First-principles data

Task: estimate the ωB97X-D3(BJ) result for gaseous WCl5(NMe3)⁻ (triplet, anion of: pentachloro(trimethylamine)tungsten).
Answer: shortest center-to-ligand W-Cl distance 2.354 Å, center-to-ligand d_max(W–Cl) 2.366 Å, internuclear separation R(W–N) 2.379 Å, narrowest Cl–W–Cl angle 88 degrees, max. bond angle Cl-W-Cl 177 degrees and narrowest Cl–W–N angle 85 degrees